A (601)-oriented surface of Zr6Nb2O17 (C2) was studied in DFT-r2SCAN, where its surface energy equals 1.48 J m⁻².
Within DFT-PBEsol, InVO4-I is found to have a modulus of rigidity of 39 GPa and a tensile modulus of 105 GPa.